Simulation summary

- Ga8TeSe7 (P3m1): PET-MAD-S 1.6+D3(BJ) (machine-learned potential) C44 8.91 GPa, Poisson's ratio from the Hill-averaged bulk and shear moduli 0.250
- Na2CuSnCl6 (R3): PET-MAD-S 1.6 (machine-learned potential) C44 11.76 GPa, Poisson's ratio from the Hill-averaged bulk and shear moduli 0.351, longitudinal wave velocity of the polycrystalline aggregate 4.030 km/s, shear sound speed (polycrystalline) 1.932 km/s, Θ_D (elastic) 224.4 K
- Zr2AuZn (P4/mmm): PET-OMat-S (machine-learned potential) C44 62.82 GPa, Poisson's ratio from the Hill-averaged bulk and shear moduli 0.359
- In6P5Sb (P3m1): PET-OMat-S (machine-learned potential) C44 23.43 GPa, Poisson's ratio from the Hill-averaged bulk and shear moduli 0.284, empirically predicted hardness H_V 3.966 GPa, longitudinal wave velocity of the polycrystalline aggregate 4.271 km/s, shear sound speed (polycrystalline) 2.345 km/s, Θ_D (elastic) 256.4 K
- Cd6Te5Se (P31m): Stillinger-Weber (force field) C44 19.56 GPa, highest Γ-point phonon frequency of the simulation cell 229.8 cm-1, Poisson's ratio from the Hill-averaged bulk and shear moduli 0.292, longitudinal wave velocity of the polycrystalline aggregate 3.524 km/s, shear sound speed (polycrystalline) 1.910 km/s, Θ_D (elastic) 198.2 K
- Be (P63/mmc): PET-OMAD-S (machine-learned potential) C44 147.9 GPa, Poisson's ratio from the Hill-averaged bulk and shear moduli 0.092, longitudinal wave velocity of the polycrystalline aggregate 12.47 km/s, shear sound speed (polycrystalline) 8.359 km/s, Θ_D (elastic) 1370 K [expt.: C44 = 165.8 GPa (hexagonal, single crystal, 150 K), Poisson's ratio = 0.08 (I-70A commercial grade), longitudinal speed of sound = 12800 m/s, or 12.8 km/s (293 K), transverse speed of sound = 8.71 km/s, Debye temperature = 1440 K (hcp)]
- SrMgAsI (R-3m): PET-OMat-S+D3(BJ) (machine-learned potential) C44 10.67 GPa, Poisson's ratio from the Hill-averaged bulk and shear moduli 0.257
- SrAuGaN (P4/nmm): PET-MAD-S 1.6 (machine-learned potential) C44 33.20 GPa, Poisson's ratio from the Hill-averaged bulk and shear moduli 0.391
- Li3BiS4 (I-42m): PET-OMAD-S (machine-learned potential) C44 18.32 GPa, Poisson's ratio from the Hill-averaged bulk and shear moduli 0.299, longitudinal wave velocity of the polycrystalline aggregate 3.825 km/s, shear sound speed (polycrystalline) 2.048 km/s, Θ_D (elastic) 243.1 K
- IrAuCu2 (R3m): PET-OMat-S (machine-learned potential) C44 45.70 GPa, Poisson's ratio from the Hill-averaged bulk and shear moduli 0.348, longitudinal wave velocity of the polycrystalline aggregate 4.191 km/s, shear sound speed (polycrystalline) 2.025 km/s, Θ_D (elastic) 279.6 K
- Sr2Zn2BiSbF2 (P4mm): PET-MAD-S 1.6 (machine-learned potential) (remark: doubtful: the cell is unstable against strain in DFT) C44 25.44 GPa, Poisson's ratio from the Hill-averaged bulk and shear moduli 0.282, longitudinal wave velocity of the polycrystalline aggregate 3.594 km/s, shear sound speed (polycrystalline) 1.980 km/s, Θ_D (elastic) 233.3 K
- Pt8Sn (I4/mmm): PET-OMat-S (machine-learned potential) C44 55.33 GPa, Poisson's ratio from the Hill-averaged bulk and shear moduli 0.419, longitudinal wave velocity of the polycrystalline aggregate 3.750 km/s, shear sound speed (polycrystalline) 1.399 km/s, Θ_D (elastic) 187.4 K
- BaTiN2 (I-42d): PET-MAD-S 1.6 (machine-learned potential) C44 24.24 GPa, Poisson's ratio from the Hill-averaged bulk and shear moduli 0.376, longitudinal wave velocity of the polycrystalline aggregate 5.134 km/s, shear sound speed (polycrystalline) 2.292 km/s, Θ_D (elastic) 299.5 K
- Ca2SrO3 (P-3m1): PET-OMAD-S (machine-learned potential) C44 73.13 GPa, Poisson's ratio from the Hill-averaged bulk and shear moduli 0.223, longitudinal wave velocity of the polycrystalline aggregate 6.918 km/s, shear sound speed (polycrystalline) 4.132 km/s, Θ_D (elastic) 557.2 K
- In2Ga3P2Bi3 (R3m): PET-OMAD-S (machine-learned potential) C44 17.66 GPa, Poisson's ratio from the Hill-averaged bulk and shear moduli 0.322, longitudinal wave velocity of the polycrystalline aggregate 3.310 km/s, shear sound speed (polycrystalline) 1.696 km/s, Θ_D (elastic) 184.2 K
- TaMoC2 (P-6): PET-MAD-S 1.6 (machine-learned potential) C44 153.9 GPa, Poisson's ratio from the Hill-averaged bulk and shear moduli 0.294, longitudinal wave velocity of the polycrystalline aggregate 6.553 km/s, shear sound speed (polycrystalline) 3.541 km/s, Θ_D (elastic) 521.2 K